First-principles data

With r2SCAN on HSE06 geometries, we obtain for the Ge-Ge pair (Ge$_{\mathrm{Al}}$–Ge$_{\mathrm{Al}}$) in alpha-aluminum(III) oxide (charge +1, spin 1/2, about C3 symmetry, nucleus: Ge with 6 O at 1.87 to 1.94 Å, part of the defect, 2.84 Å from the atom with the most spin) (remark: this charge is never the stable one; the isotropic part lacks core polarization) an isotropic ⁷³Ge hyperfine coupling a of 0.38 MHz and an axial ⁷³Ge hyperfine coupling b (A∥ = a + 2b) of -0.12 MHz.
With r2SCAN on HSE06 geometries, we obtain for the P–vacancy pair (P$_{\mathrm{Ge}}$–V$_{\mathrm{Ge}}$) in germanium (at the measured lattice, charge 0, spin 1/2, about Cs symmetry, nucleus: Ge with 3 Ge at 2.46 to 2.48 Å, with the most spin) (remark: probably depends on the cell's size; sensitive to the k-mesh; rough, as it's sensitive to the k-mesh; the isotropic part lacks core polarization) an isotropic ⁷³Ge hyperfine coupling a of -154 MHz and an axial ⁷³Ge hyperfine coupling b (A∥ = a + 2b) of -14.1 MHz.
Calculations on the As-vacancy pair (As$_{\mathrm{Ge}}$–V$_{\mathrm{Ge}}$) in rutile germanium(IV) oxide in P4$_2$/mnm (charge -2, spin 1/2, about C1 symmetry, nucleus: Ge with 6 O at 1.74 to 1.97 Å, 1.91 Å from the atom with the most spin) with r2SCAN on HSE06 geometries (remark: the isotropic part lacks core polarization) yield an isotropic ⁷³Ge hyperfine coupling a of 10.6 MHz and an axial ⁷³Ge hyperfine coupling b (A∥ = a + 2b) of 0.34 MHz.
Calculations on the Sn-vacancy pair (Sn$_{\mathrm{Ge}}$–V$_{\mathrm{Si}}$) in zinc-blende Si$_{0.5}$Ge$_{0.5}$ (an ordered alloy, charge 0, spin 1, about C3v symmetry, nucleus: Ge with 4 Si at 2.40 to 2.44 Å, 4.04 Å from the atom with the most spin, mean of 3 alike) with r2SCAN on HSE06 geometries (remark: the ground state is unsure; probably depends on the cell's size; the isotropic part lacks core polarization) yield an isotropic ⁷³Ge hyperfine coupling a of -2.67 MHz and an axial ⁷³Ge hyperfine coupling b (A∥ = a + 2b) of -0.66 MHz.
Calculations on the C-Ge pair (C$_{\mathrm{Si}}$–Ge$_{\mathrm{Si}}$) in β-trisilicon tetranitride in P6$_3$/m (charge +1, spin 1/2, about C1 symmetry, nucleus: Ge with 4 N at 1.80 to 1.90 Å, part of the defect, 3.34 Å from the atom with the most spin) with DD-PBE0 on HSE06 geometries (remark: the isotropic part lacks core polarization) yield an isotropic ⁷³Ge hyperfine coupling a of 1.44 MHz and an axial ⁷³Ge hyperfine coupling b (A∥ = a + 2b) of -0.10 MHz.
Calculations on the Al-Ge pair (Al$_{\mathrm{Y}}$–Ge$_{\mathrm{Y}}$) in cubic yttrium sesquioxide (charge 0, spin 1/2, on the Y site with 6 O at a mean 2.28 Å and the Y site with 6 O at a mean 2.28 Å, about C1 symmetry, nucleus: Ge with 3 O at 1.82 to 1.89 Å, part of the defect and with the most spin) with r2SCAN on HSE06 geometries (remark: this charge is never the stable one; the isotropic part lacks core polarization) yield an isotropic ⁷³Ge hyperfine coupling a of -784 MHz and an axial ⁷³Ge hyperfine coupling b (A∥ = a + 2b) of -16.3 MHz.
Calculations on the Ge-O pair (Ge$_{\mathrm{Ga}}$–O$_{\mathrm{i}}$) in beta-gallium sesquioxide (charge 0, spin 1/2, on the Ga site with 4 O at a mean 1.84 Å, about C1 symmetry, nucleus: Ge with 5 O at 1.79 to 1.88 Å, part of the defect, 1.88 Å from the atom with the most spin) with r2SCAN on HSE06 geometries (remark: this charge is never the stable one; the isotropic part lacks core polarization) yield an isotropic ⁷³Ge hyperfine coupling a of 9.72 MHz and an axial ⁷³Ge hyperfine coupling b (A∥ = a + 2b) of -0.30 MHz.
With PBEsol on HSE06 geometries, we obtain for the Au-Ge pair (Au$_{\mathrm{Si}}$–Ge$_{\mathrm{Si}}$) in elemental silicon (charge 0, spin 3/2, about C3v symmetry, nucleus: Ge with 3 Si at 2.38 Å and 1 Au at 2.52 Å, part of the defect, 2.52 Å from the atom with the most spin) (remark: the ground state is unsure; the isotropic part lacks core polarization) an isotropic ⁷³Ge hyperfine coupling a of -12.4 MHz and an axial ⁷³Ge hyperfine coupling b (A∥ = a + 2b) of -3.94 MHz.
Calculations on Ge on Zr's site next to a vacancy of O in monoclinic ZrO2 in P21/c (charge +1, spin 1/2, on the O site with 3 Zr at a mean 2.09 Å, about C1 symmetry, nucleus: Ge with 4 O at 1.82 to 2.09 Å, part of the defect and with the most spin) with HSE06 hybrid DFT (remark: this charge is never the stable one; the isotropic part lacks core polarization) yield an isotropic ⁷³Ge hyperfine coupling a of -891 MHz and an axial ⁷³Ge hyperfine coupling b (A∥ = a + 2b) of -14.2 MHz.
Calculations on a Ge-on-P substitution (Ge$_{\mathrm{P}}$) in indium monophosphide (charge 0, spin 1/2, about C1 symmetry, nucleus: Ge with 4 In at 2.57 to 2.70 Å, part of the defect and with the most spin) with r2SCAN on HSE06 geometries (remark: sensitive to the k-mesh; the isotropic part lacks core polarization) yield an isotropic ⁷³Ge hyperfine coupling a of 6.74 MHz and an axial ⁷³Ge hyperfine coupling b (A∥ = a + 2b) of -14.6 MHz.
Calculations on the Be-Ge pair (Be$_{\mathrm{Si}}$–Ge$_{\mathrm{Si}}$) in 4H-carborundum in P6$_3$mc (4H polytype, charge -1, spin 1/2, on the hexagonal site of Si and the hexagonal site of Si, about C1 symmetry, nucleus: Ge with 4 C at 1.94 to 1.98 Å, part of the defect, 4.84 Å from the atom with the most spin) with HSE06 hybrid DFT (remark: the isotropic part lacks core polarization) yield an isotropic ⁷³Ge hyperfine coupling a of 2.65 MHz and an axial ⁷³Ge hyperfine coupling b (A∥ = a + 2b) of -1.44 MHz.
With PBEsol on HSE06 geometries, we obtain for the Ge-Zn pair (Ge$_{\mathrm{Al}}$–Zn$_{\mathrm{Al}}$) in aluminium nitride (charge +1, spin 1/2, about C1 symmetry, nucleus: Ge with 4 N at 1.83 to 1.88 Å, part of the defect, 3.76 Å from the atom with the most spin) (remark: the isotropic part lacks core polarization) an isotropic ⁷³Ge hyperfine coupling a of 0.90 MHz and an axial ⁷³Ge hyperfine coupling b (A∥ = a + 2b) of -0.04 MHz.
With PBEsol on HSE06 geometries, we obtain for Ge on Mg's site in MgO in Fm-3m (charge +1, spin 1/2, about Oh symmetry, nucleus: Ge with 6 O at 2.07 to 2.11 Å, part of the defect and with the most spin) (remark: this charge is never the stable one; the isotropic part lacks core polarization) an isotropic ⁷³Ge hyperfine coupling a of -1317 MHz and an axial ⁷³Ge hyperfine coupling b (A∥ = a + 2b) of 0.00 MHz.